Computed values

unsupported (011) nanosheet comprising 10 cationic layers of orthorhombic Pca21-HfO2, bare slab, polar direction along c | r²SCAN on r²SCAN+rVV10 geometries (remark: not checked against measurements) | energy of the parent bulk crystal relative to the bulk monoclinic (P21/c) phase: 61.7 meV per cation